Simulation summary

Task: estimate the DD-RSH-CAM result for a Pd interstitial defect (Pdᵢ) in MgZn₃Se₄ (P-43m, #215) (an ordered alloy).
Answer: nearest-neighbor Pd-Zn distance (charge state +2) 2.74 angstrom, nearest-neighbor Pd-Zn distance (charge state +1) 2.66 angstrom and nearest-neighbor Pd-Se distance (charge state 0) 2.63 angstrom

Q: What does r2SCAN give for Te incorporated on the O sublattice (TeO) in cubic indium oxide (net spin 0 μB at charge +2 and 1 μB at charge +1) (remark: one charge is never the lowest (negative U); from an extrapolated curve; such values missed their lab check)?
A: The Franck–Condon relaxation energy in charge state +1 after a vertical transition from charge state +2 is 0.92 eV and the Huang–Rhys factor in charge state +1, starting from the geometry of charge state +2 is 39.

Task: estimate the PBEsol result for an adsorbed antimony cluster of 4 atoms on the clean Ta-terminated θ-TaN(0001) surface (lowest flat-lying form).
Answer: closest Sb···Sb contact within the cluster 3.42 angstrom, d_min(Ta_surf) 2.81 angstrom, total Bader charge of the cluster -1.70 e, total Hirshfeld spin moment of the cluster 0.0 μB and energy to detach the cluster from the support with its shape held frozen (positive if bound) 17.50 eV

Task: estimate the optB88-vdW//rev-vdW-DF2 result for the reaction Cu(hfac)(vtms)* → Cu(CF3C(O)CC(CF3)O)(vtms)* + H* on Al-terminated θ-CuAl2(001) precovered with 5.5 C2H5 per nm² (1.83 nm² cell, hfac: hexafluoroacetylacetonate, vtms: vinyltrimethylsilane, SiC5H12) (remark: the same calculation in rev-vdW-DF2 missed its lab check on clean surfaces' barriers; the surface itself rearranges; the layer rearranges into a higher form than its reference, and a lower one may exist; any barrier to entering the layer is left out).
Answer: transition-state energy referenced to the vapor-phase reactant 2.05 eV

Task: estimate the r2SCAN with semicore states result for an O atom (bonded to 2 In and 1 Ga at 1.98 to 2.14 Å) in amorphous multicomponent oxide with In, Ga and Zn cations in a mole ratio of 3:1:1 (defect-free, quenched sample 5) (remark: such values missed their lab check; a learned potential made the glass).
Answer: ¹⁷O quadrupolar coupling constant C_Q 5.55 MHz

Q: What does r2SCAN give for the defect pair formed by two off-centre F-on-Mo substitutionals in molybdenum (Im-3m, #229) (108-site supercell, 2.32 Å apart, on lattice sites 2.73 Å apart, sharing no host neighbours, each F beside 4 Mo) (remark: this method missed its lab check on indium's pairs in Cu and Ag; may include binding to the vacancy beside F; the interaction reaches far, so further shells and periodic images may matter)?
A: The binding energy of the complex (positive if association is favoured) is 2.121 eV.

Q: What does r2SCAN+rVV10 give for the band of the O-H stretch of hydrogen-bonded OH bonded to Si (2 modes per cell) at the reacting site before the step O-H* + O-MoOCl3* → (O)2MoOCl2* + HCl (earlier: MoOCl4 binds at O-H and loses Cl as HCl) on OH-terminated amorphous SiO₂ (4.1 OH nm⁻²) (1.5 nm² cell) (remark: such values missed their lab check in r2SCAN+rVV10; one small patch, and a learned potential made the glass; rough for a hydrogen-bonded group)?
A: The anharmonic vibrational frequency in the Morse approximation is 3384 cm^-1.

Task: estimate the RPBE//rev-vdW-DF2 result for the reaction Ni(iPr-dad)* → Ni(CH3CH(CH3)NCHCHNC(CH3)CH3)* + H* on Al-terminated Ni2Al3(10-11) (iPr-dad: 1,4-diisopropyl-1,4-diazabutadiene).
Answer: E_TS − E_IS, with the adsorbed reactant as initial state 0.93 eV

Q: What does r2SCAN on HSE06 geometries give for Ag incorporated on the Si sublattice (AgSi) in 4H-silicon carbide (P6₃mc, #186) (4H polytype, charge +1, spin 1, on the hexagonal site of Si, about C1 symmetry, nucleus: C with 4 Si at 1.88 to 1.89 Å, 2.9 Å from the atom with the most spin, mean of 2 alike) (remark: in a test radical the isotropic part was over 25% off the all-electron value)?
A: The isotropic ¹³C hyperfine coupling constant is 7.72 MHz and the axial component b of the carbon-13 hyperfine tensor (A∥ = a + 2b) is 2.21 MHz.

Task: estimate the ωB97M-V//ωB97X-D3(BJ) result for the gas-phase abstraction Ni(Me-amd)2 + CH3 → Ni(CH3NC(CH3)NCH2)(Me-amd) + CH4 (Me-amd: N,N'-dimethylacetamidinate).
Answer: κ_Eckart (highest TS, 100 °C) 4.1, κ_Eckart (highest TS, 200 °C) 2.3, κ_Eckart (highest TS, 300 °C) 1.8 and κ_Eckart (highest TS, 400 °C) 1.5

Q: What does LAK on r2SCAN geometries give for an O atom (bonded to 4 In; 3.91 Å from the defect) at an O vacancy with one H 4.6 Å away (charge -1; as H on metal; the missing O was bonded to 3 In and 1 Zn; the metals nearest to the vacant site are In at 1.7 Å, In at 2.3 Å, In at 2.5 Å, In at 2.5 Å and Zn at 3.5 Å) in amorphous oxide of In and Zn in the atomic ratio 1:1 (remark: such values missed their lab check; a learned potential made the glass; it may ionize in a larger cell; metals trap two of the electrons, and in HSE06 such forms are almost never as stable as charge +1)?
A: The ¹⁷O quadrupolar coupling constant C_Q is -2.21 MHz.

Task: estimate the RPBE//r2SCAN+rVV10 result for the reaction Mn(THF)* + THF(g) → Mn(THF)2* at a top Mn atom (originally bonded to 5 Cl) on MnCl₂(10-14) facet (1.58 nm² cell) (remark: not checked against measurements; a state may be metastable).
Answer: ΔE_uptake of the ligand 0.55 eV

Q: What does r2SCAN ΔSCF on r2SCAN+rVV10 geometries give for a surface Cu atom (bonded to 9 Cu, and to Cl and Mo of the adsorbate; 0.2 Å above the adsorbate-free surface's top heavy atom; one of 2 alike) beside the adsorbed product of the step MoO2Cl2 → MoOCl2* + O* on bare Cu(111) (coverage 1.14 per nm²) (remark: its lab check passed, but had no case like this; not fully relaxed in its magnetic state; the product may have lower forms)?
A: The binding energy of the Cu 2p3/2 photoemission line (zero at the Fermi level, calibrated using one measured line) is 932.60 eV, the E_B(Cu 2p3/2) − E_B(substrate Cu 2p3/2) is -0.20 eV, the initial-state contribution to the substrate-referenced copper 2p3/2 binding-energy shift is -0.32 eV and the relaxation contribution to the Cu 2p3/2 chemical shift with respect to the substrate peak is 0.12 eV.

Q: What does r2SCAN give for a defect pair of As incorporated on the N sublattice and Ca incorporated on the Ga sublattice (AsN–CaGa) in wurtzite gallium nitride (charge +3, atom: N with 1 As at 1.89 Å, 2 Ga at 1.94 to 1.96 Å and 1 Ca at 2.24 Å, 1.7 Å from the defect)?
A: The ground-state Bader charge of N is -1.49 e and the Δq_Bader(N) relative to the pristine bulk is 0.12 e.

Task: estimate the HSE06 result for a Ge DB backed by three Ge atoms near the Ge(001)/SiO₂ interface (1.1 Å into the Ge from interface 2, total charge 0, reaction: Ge-H → bare Ge + H in a nearby bond) (remark: one path at one site in one model; the products have a lower arrangement; not checked against measurements).
Answer: reverse barrier 0.59 eV and energy of reaction (final minus initial state) 1.39 eV

Q: What does r2SCAN+rVV10 give for orthorhombic antipolar HfO₂ (space group No. 61, Pbca) containing titanium on 6.25% of its cation sites (clamped to the polar phase's (001) plane at +1% biaxial strain, in its own lowest orientation, one quasi-random Hf30Ti2O64 cell) (remark: not checked against measurements)?
A: The energy above the polar Pca2_1 film is -18.1 meV per formula unit.